Simulation summary

hybrid DFT (HSE06) gives the (100) facet of SmNi2B2C in I4/mmm, #139 (t_film = 7.2 Å) a magnetic moment of 0.94 μB per atom.

r2SCAN+rVV10 gives VNi3 in P63/mmc, #194 (remark: doubtful: it includes the strain energy of another functional's geometry) a formation energy of -0.20 eV atom⁻¹.